Calculations on (2,4-dimethylpentadienyl)(ethylcyclopentadienyl)ruthenium adsorbed on a full inhibitor layer of butanethiol (bound by BuSH → C4H9S* + ½ H2; 6.1 per nm²), less one molecule per cell, on clean Cu(111) (in-plane cell area 1.48 nm², pressure of the gas 10 Pa) with transition-state theory on r2SCAN+rVV10 (remark: not checked against measurements; with estimated vibrations) yield a log10 of the equilibrium fractional coverage by the intact molecule, ignoring reactions (250 °C) of -9.7. With transition-state theory on optB88-vdW//r2SCAN+rVV10, we obtain for tetrakis(dimethylamido)hafnium adsorbed on a full inhibitor layer of 1-octanethiol (bound by OctSH + OH* → C8H17S* + H2O; 4.2 per nm²) on amorphous HfO2 with 6.7 OH/nm² (in-plane cell area 1.19 nm², pressure of the gas 10 Pa) (remark: not checked against measurements; one patch of a glass that a learned potential made; with estimated vibrations) a log10 of the equilibrium fractional coverage by the intact molecule, ignoring reactions (250 °C) of -7.4. With transition-state theory on rev-vdW-DF2//r2SCAN+rVV10, we obtain for tricarbonyl(trimethylenemethane)ruthenium adsorbed on a full inhibitor layer of aniline (bound by aniline → C6H6N* + ½ H2; 2.7 per nm²), less one molecule per cell, on clean W(110) (in-plane cell area 1.48 nm², pressure of the gas 10 Pa) (remark: not checked against measurements; with estimated vibrations) a log10 of the equilibrium fractional coverage by the intact molecule, ignoring reactions (250 °C) of 0.0. With transition-state theory on r2SCAN+rVV10, we obtain for Mo(CO)6 adsorbed on a full inhibitor layer of butylphosphonic acid (bound by BuPO3H2 → PC4H10O3* + ½ H2; 5.6 per nm²) on bare (100) face of TiN (in-plane cell area 1.78 nm², pressure of the gas 10 Pa) (remark: not checked against measurements; with estimated vibrations) a log10 of the equilibrium fractional coverage by the intact molecule, ignoring reactions (250 °C) of -10.3. With transition-state theory on optB88-vdW//r2SCAN+rVV10, we obtain for dimethylbis(methylcyclopentadienyl)hafnium adsorbed on amorphous MoO3 with an OH density of 4.1 nm⁻², as a model of native Mo oxide (in-plane cell area 1.46 nm², pressure of the gas 10 Pa) (remark: not checked against measurements; one patch of a glass that a learned potential made) a log10 of the equilibrium fractional coverage by the intact molecule, ignoring reactions (250 °C) of -3.6. Calculations on HfCl4 adsorbed on a full inhibitor layer of aniline (bound by aniline → C6H6N* + ½ H2; 4.0 per nm²) on Ru(0001), with a quarter layer of O in hcp hollows (2×2) (1.76 nm² cell, gas at 10 Pa) with transition-state theory on optB88-vdW//r2SCAN+rVV10 (remark: not checked against measurements; with estimated vibrations) yield a log10 of the equilibrium fractional coverage by the intact molecule, ignoring reactions (250 °C) of -8.6. With transition-state theory on ωB97M-V//r2SCAN+rVV10, we obtain for (cyclopentadienyl)tris(dimethylamido)hafnium adsorbed on a full inhibitor layer of CF3COOH (bound by CF3COOH + OH* → C2O2F3* + H2O; 3.4 per nm²), less one molecule per cell, on amorphous SiO2 with 4.1 OH/nm² (in-plane cell area 1.45 nm², pressure of the gas 10 Pa) (remark: not checked against measurements; one patch of a glass that a learned potential made; the slab has a lower form; with estimated vibrations) a log10 of the equilibrium fractional coverage by the intact molecule, ignoring reactions (250 °C) of -7.5. Calculations on tetrakis(ethylmethylamido)hafnium adsorbed on (2×1) oxygen-covered Mo(110) surface (½ ML in threefold sites) (in-plane cell area 1.12 nm², pressure of the gas 10 Pa) with transition-state theory on optB88-vdW//r2SCAN+rVV10 (remark: not checked against measurements; crowded by its periodic images) yield a log10 of the equilibrium fractional coverage by the intact molecule, ignoring reactions (250 °C) of 0.0.